{"formula": "gaseous Ta(NEt2)3", "case": "name: tris(diethylamido)tantalum", "xc": "r²SCAN-D4//ωB97X-D3(BJ)", "remark": "not checked against measurements; more diffuse functions might bind the anion more; the ion is at best metastable", "AEA [eV]": 0.03, "anion VDE [eV]": 0.09}
{"formula": "gaseous TiMeCl", "case": "name: chloro(methyl)titanium", "xc": "B2GP-PLYP-D3(BJ)//ωB97X-D3(BJ)", "remark": "not checked against measurements; a ground state's spin is unsure; spin-contaminated", "AEA [eV]": 0.75, "anion VDE [eV]": 0.78}
{"formula": "gaseous Si(CF3)F2", "case": "name: difluoro(trifluoromethyl)silicon", "xc": "PBE0-D3(BJ)//ωB97X-D3(BJ)", "remark": "this method's mean absolute error is over its lab check's limit", "AEA [eV]": 2.54}
{"formula": "gaseous GaMe2(CH2tBu)", "case": "name: dimethyl(neopentyl)gallium", "xc": "ωB97M-V//ωB97X-D3(BJ)", "remark": "not checked against measurements; the ion is at best metastable", "AEA [eV]": -0.11, "anion VDE [eV]": 0.73}
{"formula": "gaseous Hf(MeCp)2", "case": "name: bis(methylcyclopentadienyl)hafnium", "xc": "B2GP-PLYP-D3(BJ)//ωB97X-D3(BJ)", "remark": "not checked against measurements; a ground state's spin is unsure; more diffuse functions might bind the anion more", "AEA [eV]": 0.21}
{"formula": "gaseous AlMe2(O2CH)", "case": "name: (formato)dimethylaluminium", "xc": "B2GP-PLYP-D3(BJ)//ωB97X-D3(BJ)", "remark": "not checked against measurements; the ion is at best metastable", "AEA [eV]": -0.17, "anion VDE [eV]": 1.32}
{"formula": "gaseous BBr2(NCMe)", "case": "name: (acetonitrile)dibromoboron", "xc": "ωB97M-V//ωB97X-D3(BJ)", "remark": "not checked against measurements", "AEA [eV]": 1.74}
{"formula": "gaseous GeEt3Cl", "case": "name: chlorotriethylgermane", "xc": "PBE0-D3(BJ)//ωB97X-D3(BJ)", "remark": "not checked against measurements; the ion is at best metastable; a dipole-bound anion wouldn't show in this basis", "AEA [eV]": -0.33}
{"formula": "gaseous YEtCl", "case": "name: chloro(ethyl)yttrium", "xc": "ωB97M-V//ωB97X-D3(BJ)", "remark": "not checked against measurements", "AEA [eV]": 1.19}
{"formula": "gaseous NCO", "case": "name: the neutral radical of the isocyanato ligand", "xc": "PBE0-D3(BJ)//ωB97X-D3(BJ)", "remark": "this method's mean absolute error is over its lab check's limit", "AEA [eV]": 3.41}
{"formula": "gaseous GeH(OH)3", "case": "name: trihydroxygermane", "xc": "B2GP-PLYP-D3(BJ)//ωB97X-D3(BJ)", "remark": "not checked against measurements; the ion is at best metastable", "AEA [eV]": -0.36, "anion VDE [eV]": 1.53}
{"formula": "gaseous AlH3(OH2)", "case": "name: aquatrihydridoaluminium", "xc": "CCSD(T)//ωB97X-D3(BJ)", "remark": "not checked against measurements; the ion is at best metastable; a dipole-bound anion wouldn't show in this basis", "adiabatic electron affinity for forming the anion as weakly bound fragments [eV]": 0.00}